- Sb3TeSe2 in P-3m1: PBE+D3(BJ) a-axis lattice constant 4.166 angstrom, lattice constant c 22.42 angstrom
- gallium arsenide GaAs in Cmc21, neutral V(As) defect, 32-atom simulation cell, +1% equibiaxial strain parallel to (10-10): r2SCAN (remark: doubtful: the moment doesn't fit the electron count, so bands are partly filled on this k-mesh) total spin magnetic moment of the cell 0.630 μB, largest single-site spin moment (m_max) 0.062 μB